Calculated properties

According to PBEsol on HSE06 geometries, the Mg_Al–F_O pair in θ-Al2O3 (charge +1, spin 1/2, on the O site with 3 Al at a mean 1.83 Å and the Al site with 6 O at a mean 1.93 Å, about C1 symmetry, nucleus: Al with 4 O at 1.73 to 1.83 Å, 1.83 Å from the atom with the most spin) (remark: HSE06, which gave the structure, may spread the hole too far; the isotropic part lacks core polarization) has an isotropic ²⁷Al hyperfine coupling a of -13.9 MHz and an axial ²⁷Al hyperfine coupling b (A∥ = a + 2b) of 0.65 MHz.

According to DD-PBE0 on HSE06 geometries, the V_N–Sc_Al pair in wurtzite AlN (P63mc, no. 186) (charge -1, spin 1, about Cs symmetry, nucleus: Al with 3 N at 1.92 to 1.94 Å, 2.87 Å from the atom with the most spin, mean of 2 alike) (remark: the isotropic part lacks core polarization) has an isotropic ²⁷Al hyperfine coupling a of 131 MHz and an axial ²⁷Al hyperfine coupling b (A∥ = a + 2b) of 8.91 MHz.